{"formula": "a-In–Ga–Zn–O with cation ratio In:Ga:Zn = 1:3:6", "case": "O atom (bonded to 1 Ga and 3 Zn; 2.99 Å from the defect) at an O vacancy (charge 0; the missing O was bonded to 1 Ga and 3 Zn; nearest metals Ga at 1.6 Å, Zn at 1.6 Å, Zn at 1.9 Å, Zn at 2.5 Å and Zn at 3.3 Å)", "xc": "LAK on r2SCAN geometries", "remark": "such values missed their lab check; a learned potential made the glass", "nuclear quadrupole coupling constant C_Q of ¹⁷O [MHz]": 3.54}